At the LDA level, Hf1 S5 Se1 Sn2 [Cm] (remark: doubtful: it includes the strain energy of another functional's geometry) shows an enthalpy of mixing ΔH_mix from the Cm end members Hf₃S₅Se and Sn₃S₅Se of 36.44 meV per atom.